Calculated properties

Crystal & Symmetry & System & Theory & Result \\
\hline
tetragonal Y2CoNi4Si3 & P-4m2 & under an applied pressure of 4 GPa & TASK & density of states within about 0.2 eV of the Fermi energy 0.546 states/eV per atom; spin polarization around the Fermi energy -18.31 %; highest spin moment of any atom 1.985 μB \\
tetragonal ZrPt2Si2 & I4/mmm & same cell size and shape as ZrNi2Si2 & LDA & density of states within about 0.2 eV of the Fermi energy 0.529 states/eV per atom \\